Computed values

| formula | symmetry | functional | lowest optical phonon at the zone centre (negative if imaginary) [cm⁻¹] |
|---|---|---|---|
| TaNb2C3 | I4/mmm | PET-MAD-S 1.6 (machine-learned potential) | -67.22 |